First-principles data

At the PBEsol level, the gold aluminum sulfide AuAlS2 (P-3m1, no. 164) shows a formation enthalpy of -0.4 eV per atom. According to r2SCAN, the yttrium zinc iron oxide YZnFeO4 (R3m, no. 160) has an electronic DOS in a window of about ±0.2 eV centered on the Fermi energy of 0.188 states/eV per atom, a near-EF spin polarization of 29.82 % and a max. atomic spin moment ms of 4.063 μ_B.